First-principles data

With r2SCAN, we obtain for a Ga atom (bonded to 4 O at 1.82 to 1.87 Å) (the 2nd highest in coupling of 3 such) in a-InGaO (In:Ga = 1:5) (defect-free, quenched sample 4) (remark: such values missed their lab check; a learned potential made the glass) a quadrupole interaction constant C_Q of the ⁷¹Ga nucleus of 16.3 MHz and a η (EFG) of 0.71.

With r2SCAN, we obtain for a Ga atom (bonded to 5 O; to 4 O without the defect; 2.29 Å from the defect) (the lower in coupling of 2 such) at interstitial H (charge -1; as a hydroxyl; nearest metals Ga at 2.3 Å, Ga at 2.3 Å, Zn at 3.0 Å, Ga at 3.0 Å and Ga at 3.1 Å) in a-GaZnO (Ga:Zn = 5:1) (remark: such values missed their lab check; a learned potential made the glass; the structure isn't a minimum in HSE06; metals trap two of the electrons) a quadrupole interaction constant C_Q of the ⁷¹Ga nucleus of -25.5 MHz and a η (EFG) of 0.53.

With HSE06 on r²SCAN geometries, we obtain for a Ga atom (with a share of the trapped electrons; neighbours O at 1.92, 1.94 and 2.04 Å; nearest metal In at 2.76 Å; 1.43 Å from the defect) at an O vacancy with one H 2.8 Å away (charge -1; as H on metal; the missing O was bonded to 3 In and 1 Ga; the metals nearest to the vacant site are Ga at 1.4 Å, In at 2.0 Å, In at 2.5 Å, In at 3.6 Å and Ga at 3.9 Å) in amorphous oxide with a metal composition of In:Ga:Zn = 3:1:1 (remark: such values missed their lab check; a learned potential made the glass; metals trap two of the electrons, and in HSE06 such forms are almost never as stable as charge +1; the sign means little, as η is near 1) a quadrupole interaction constant C_Q of the ⁷¹Ga nucleus of 24.5 MHz and a η (EFG) of 0.88.

Calculations on a Ga atom (bonded to 5 O; 3.84 Å from the defect) at interstitial H (charge +1; as a hydroxyl; nearest metals Ga at 2.4 Å, Ga at 2.7 Å, Ga at 2.7 Å, Ga at 3.4 Å and In at 3.5 Å) in amorphous In-Ga-Zn oxide (In:Ga:Zn = 2:3:1) with r2SCAN (remark: such values missed their lab check; a learned potential made the glass) yield a quadrupole interaction constant C_Q of the ⁷¹Ga nucleus of -35.6 MHz and a η (EFG) of 0.38.

With HSE06 on r²SCAN geometries, we obtain for a Ga atom (bonded to 5 O; 3.35 Å from the defect) at interstitial H (charge -1; as a hydroxyl; nearest metals In at 2.5 Å, In at 2.5 Å, In at 2.6 Å, In at 2.8 Å and Ga at 3.0 Å) in a-InGaO (In:Ga = 1:1) (remark: such values missed their lab check; a learned potential made the glass; metals trap two of the electrons, and in HSE06 such forms are almost never as stable as charge +1; includes a lasting rearrangement of the glass) a quadrupole interaction constant C_Q of the ⁷¹Ga nucleus of -32.4 MHz.

With HSE06 on r²SCAN geometries, we obtain for a Ga atom (bonded to 4 O; 3.85 Å from the defect) at interstitial H (charge -1; as H on metal; nearest metals Ga at 1.7 Å, Ga at 1.9 Å, In at 3.3 Å, Ga at 3.4 Å and Ga at 3.4 Å) in a-InGaO (In:Ga = 1:2) (remark: such values missed their lab check; a learned potential made the glass; usually not the lowest form at this charge) a quadrupole interaction constant C_Q of the ⁷¹Ga nucleus of 23.8 MHz.

With HSE06 on r²SCAN geometries, we obtain for a Ga atom (bonded to 5 O at 1.88 to 2.04 Å) in a-InGaO (In:Ga = 3:1) (defect-free, quenched sample 8) (remark: such values missed their lab check; a learned potential made the glass) a quadrupole interaction constant C_Q of the ⁷¹Ga nucleus of 18.9 MHz.

Calculations on a Ga atom (bonded to 5 O; 2.80 Å from the defect) at interstitial H (charge +1; as a hydroxyl; nearest metals Ga at 2.5 Å, Ga at 2.5 Å, Ga at 2.8 Å, Ga at 2.8 Å and In at 3.0 Å) in amorphous oxide with a metal composition of In:Ga:Zn = 1:4:1 with r2SCAN (remark: such values missed their lab check; a learned potential made the glass) yield a quadrupole interaction constant C_Q of the ⁷¹Ga nucleus of -9.4 MHz and a η (EFG) of 0.57.

Calculations on a Ga atom (bonded to 5 O; 2.34 Å from the defect) at interstitial H (charge +1; as a hydroxyl; nearest metals Ga at 2.3 Å, Zn at 2.4 Å, Zn at 2.5 Å, Zn at 2.5 Å and Ga at 2.9 Å) in a-InGaZnO$_{4}$ at a low density of 5.53 g/cm³ with LAK on r²SCAN geometries (remark: such values missed their lab check; a learned potential made the glass) yield a quadrupole interaction constant C_Q of the ⁷¹Ga nucleus of 14.8 MHz.

Calculations on a Ga atom (bonded to 4 O; 3.94 Å from the defect) at an O vacancy (charge +2; the missing O was bonded to 2 Ga and 1 Zn; nearest metals Ga at 1.6 Å, Ga at 2.0 Å, Zn at 2.4 Å, Ga at 3.3 Å and Zn at 3.3 Å) in amorphous oxide with a metal composition of In:Ga:Zn = 1:3:6 with LAK on r²SCAN geometries (remark: such values missed their lab check; a learned potential made the glass; includes a lasting rearrangement of the glass; the sign means little, as η is near 1) yield a quadrupole interaction constant C_Q of the ⁷¹Ga nucleus of 14.2 MHz.

Calculations on a Ga atom (bonded to 4 O at 1.82 to 1.88 Å) in amorphous oxide with a metal composition of In:Ga:Zn = 1:1:4 (defect-free, quenched sample 5) with HSE06 on r²SCAN geometries (remark: such values missed their lab check; a learned potential made the glass) yield a quadrupole interaction constant C_Q of the ⁷¹Ga nucleus of 11.2 MHz.

Calculations on a Ga atom (with a share of the trapped electrons; neighbours O at 1.96, 1.98 and 2.01 Å; H at 1.76 Å; nearest metal Ga at 2.43 Å; 1.36 Å from the defect) at an O vacancy holding one H (charge -1; as H on metal; the missing O was bonded to 2 Ga and 1 Zn; nearest metals Ga at 1.4 Å, Ga at 2.1 Å, Zn at 2.6 Å, Ga at 2.9 Å and Ga at 3.1 Å) in amorphous oxide with a metal composition of In:Ga:Zn = 1:2:1 with HSE06 on r²SCAN geometries (remark: such values missed their lab check; a learned potential made the glass; it may ionize in a larger cell; metals trap two of the electrons, and in HSE06 such forms are almost never as stable as charge +1) yield a quadrupole interaction constant C_Q of the ⁷¹Ga nucleus of 14.8 MHz and a η (EFG) of 0.65.